With r2SCAN shifted to the HSE06 gap, we obtain for orthorhombic ZrSnO₄ (zirconium tin oxide) (Cmmm) a static refractive index n(0) of 1.99, an optical permittivity ε_opt of 3.97, an index of refraction n for 589 nm light of 2.03, an optical anisotropy Δn in the long-wavelength limit of 0.116, a Δn at 589 nm of 0.120 and a constringence of 38.